First-principles data

4H-SiC, Si-O pair (Si_C–O_i), at the k site of the C sublattice, magnetization 0 μB (charge state +2) and 1 μB (charge state +1), metastable geometry in charge state +2
functional: HISS
remark: one charge is never the lowest (negative U); such barriers missed their lab check, and real ones can be far lower
classical thermal barrier for hole capture from the 1D configuration-coordinate model, starting charge state +1: 0.03 eV
Marcus barrier for hole capture in charge state +1: 0.03 eV

wurtzite GaN, Cd-vacancy pair (Cd_Ga–V_Ga), total magnetic moment 0 μB for q = 0 and 1 μB for q = -1, metastable configuration at q = -1
functional: HSE06
remark: the same atoms are lower as another defect; such barriers missed their lab check, and real ones can be far lower
height of the crossing point above the initial-state minimum in the configuration coordinate diagram, electron capture at q = 0: 0.04 eV
ΔEb for e⁻ capture (Marcus), initial charge state 0: 0.03 eV
Marcus barrier for hole capture in charge state -1: 0.20 eV